Simulation summary

Formula  Theory  Remark  E_a relative to separately adsorbed reactants [eV]
the reaction H2* + O* → OH* + H* on Mo(321)  r²SCAN+rVV10//rev-vdW-DF2  the same calculation in rev-vdW-DF2 missed its lab check  0.96
surface step NH3* + F* → NH2* + HF* on the (0001) face of ruthenium  rev-vdW-DF2  this method missed its lab check; a lower minimum lies just before the saddle  0.82